ScHf3N4 [Pm-3m] by LDA -> crystal density 11.96 g/cm³, energy relative to the most stable decomposition products -1 meV atom⁻¹, Fermi-level density of states 0.26 per eV per atom
ZnMg3Sb2N6 [#4] by r2SCAN+rVV10 -> crystal density 4.86 g/cm³, energy relative to the most stable decomposition products 30 meV atom⁻¹, cohesive energy 3.90 eV per atom
Al3CdLiAs4 [#215] by r2SCAN -> crystal density 4.15 g/cm³, energy relative to the most stable decomposition products 57 meV atom⁻¹, cohesive energy 3.32 eV per atom
PbSnNb2S4 [P3m1], no spin by r2SCAN+rVV10 -> crystal density 6.22 g/cm³, cohesive energy 5.04 eV per atom, Fermi-level density of states 0.475 per eV per atom
marcasite-type OsTe2 by r2SCAN+rVV10 -> crystal density 10.71 g/cm³, energy relative to the most stable decomposition products -157 meV atom⁻¹, cohesive energy 4.63 eV per atom
Ca2LaCd2Ge2O8(AsO4) [Ibca] by r2SCAN -> crystal density 5.38 g/cm³, energy relative to the most stable decomposition products 20 meV atom⁻¹, cohesive energy 5.05 eV per atom
HgTe [#11], no spin by r2SCAN+rVV10 -> crystal density 7.97 g/cm³, cohesive energy 1.72 eV per atom, Fermi-level density of states 0.004 per eV per atom [observed: HgTe (F-43m): density = 8.17 g/cm³, cohesive energy = 1.6 eV per atom (298 K)]
V3Pb5O12F [#2], no spin by r2SCAN+U -> crystal density 6.94 g/cm³